First-principles data

* sarcopside-type cobalt orthophosphate (P21/c), absolute temperature 300 K: r²SCAN+U ω at 50% κ_ph accumulation (100 nm grains) 79 cm⁻¹, ω at 90% κ_ph accumulation (100 nm grains) 194 cm⁻¹
* Tl2SnF6 (P-3m1), mobile electrons: HSE06 + spin-orbit coupling (S²σ/τ)_max at T = 300 K 6.2 ×10¹⁰ W/(m K² s), (S²σ/τ)_max at T = 600 K 17 ×10¹⁰ W/(m K² s), (S²σ/τ)_max at T = 900 K 30 ×10¹⁰ W/(m K² s)
* AgZnTe2 (I-42d), absolute temperature 300 K: r²SCAN+rVV10 (remark: metallic, and in good metals electrons carry most of the heat; the lattice part leaves out scattering by electrons, so may be too high) κ_L,a 1.9 W m-1 K-1, κ_ph ∥ b 1.9 W m-1 K-1, lattice thermal conductivity along the c axis 2.1 W m-1 K-1
* ScAs3O9 (Cc): r2SCAN (remark: signs depend on the cell's orientation) ionic part of the EO coefficient r42 1.00 pm/V, ionic part of the EO coefficient r23 0.98 pm/V, ionic part of the EO coefficient r11 0.63 pm/V, ionic part of the EO coefficient r33 -0.51 pm/V, ionic part of the EO coefficient r13 -0.50 pm/V, ionic part of the EO coefficient r21 0.63 pm/V
* ordered InAs0.875P0.125 (F-43m), mobile electrons: r²SCAN + spin-orbit coupling (remark: The undoped crystal's own electrons and holes change the coefficient by 10 μV/K or more up to 10¹⁸ per cm³ at 600 K and up to 10¹⁸ at 900 K, and the second set's often at heavier doping and lower temperature too. Those values hang on the gap, and on giving electrons and holes the same relaxation time. r2SCAN usually makes a gap too narrow. HSE06 gives these bands a gap of 0.47 eV) thermopower at 600 K for a doping level of 1e+18 cm⁻³ -127 μV K⁻¹, thermopower at 600 K for a doping level of 1e+19 cm⁻³ -65 μV K⁻¹
* β-GaSe (P63/mmc), at 600 K: r²SCAN+rVV10 third- to second-order force ratio F_3/F_2 in percent at classical thermal displacements 24, four-phonon share of heat-carrying phonon scattering in per cent 18, coherence contribution to lattice thermal conductivity in percent 1
* CaTe3O8 (C2/c), electrons: HSE06 + spin-orbit coupling maximum PF/τ at 300 K with a Seebeck coefficient of at least 100 μV/K in magnitude 14 ×10¹⁰ W/(m K² s)
* ZrSnS4 (C2/m): r²SCAN+rVV10 (remark: without LO-TO splitting) maximum zone-center phonon frequency (no LO-TO splitting) 336 cm⁻¹
* BaMn2P2 (I4/mmm), absolute temperature 300 K: r2SCAN 50% quantile of the κ_L-weighted phonon frequency distribution 62 cm⁻¹, 90% quantile of the κ_L-weighted phonon frequency distribution 158 cm⁻¹
* Cu2AlBSe4 (I-4), free holes: HSE06 + spin-orbit coupling thermopower at 600 K for a doping level of 1e+18 cm⁻³ 623 μV K⁻¹, thermopower at 600 K for a doping level of 1e+19 cm⁻³ 427 μV K⁻¹, thermopower at 600 K for a doping level of 1e+20 cm⁻³ 248 μV K⁻¹, thermopower at 600 K for a doping level of 1e+21 cm⁻³ 119 μV K⁻¹
* Ba3Al2S6 (C2/c), electrons: HSE06 + spin-orbit coupling thermopower at 600 K for a doping level of 1e+18 cm⁻³ -680 μV K⁻¹, thermopower at 600 K for a doping level of 1e+19 cm⁻³ -482 μV K⁻¹, thermopower at 600 K for a doping level of 1e+20 cm⁻³ -286 μV K⁻¹, thermopower at 600 K for a doping level of 1e+21 cm⁻³ -107 μV K⁻¹
* Ba4As2S (I-42d): HSE06 + spin-orbit coupling S (undoped, τ ∝ 1/DOS, 900 K) -649 μV K⁻¹
* Zr2Be17 (R-3m), free holes: r²SCAN + spin-orbit coupling (remark: The undoped crystal's own electrons and holes change the coefficient by 10 μV/K or more up to 10²¹ per cm³ at 300 K, up to 10²¹ at 600 K and up to 10²¹ at 900 K, and the second set's often at heavier doping and lower temperature too. Those values hang on the overlap, and on giving electrons and holes the same relaxation time) (S²σ/τ)_max at T = 300 K 0.84 ×10¹⁰ W/(m K² s), (S²σ/τ)_max at T = 600 K 1.1 ×10¹⁰ W/(m K² s), (S²σ/τ)_max at T = 900 K 1.3 ×10¹⁰ W/(m K² s)
* MnSnO4 (Cmmm), absolute temperature 300 K: r²SCAN+U lattice thermal conductivity along the a axis within a single 100 nm grain 20 W m-1 K-1, intragrain lattice thermal conductivity along b for a grain size of 100 nm 14 W m-1 K-1, single-grain lattice thermal conductivity κ_l (c axis, 100 nm grain) 31 W m-1 K-1
* cobalt digermanide (Cmce): r2SCAN average linear thermal expansion coefficient at 300 K 12.7 ppm/°C, mean coefficient of linear thermal expansion from 300 to 1000 K 13.5 ppm/°C, full-QHA average linear expansion coefficient α at 300 K 13.6 ppm/°C, electronic part of the thermal expansion 0.2 ppm/°C, Grüneisen parameter γ at 300 K 1.93, thermal pressure coefficient at 300 K 5.3 MPa/K
* Ag2CdSnSe2S2 (C2): r²SCAN+rVV10 (remark: without LO-TO splitting) maximum zone-center phonon frequency (no LO-TO splitting) 332 cm⁻¹